First-principles data

perovskite KNbO3, (001) film at +2% biaxial strain, space group Amm2, pseudocubic axes a ≤ b by PBEsol on r²SCAN+rVV10 geometries (remark: not checked against measurements) -> average BEC of K along a 1.19 e, site-averaged b-axis Born effective charge of potassium 1.19 e, avg. K Born effective charge (BEC, cc component) 1.15 e, average BEC of Nb along a 6.91 e, site-averaged b-axis Born effective charge of niobium 6.91 e, avg. Nb Born effective charge (BEC, cc component) 8.67 e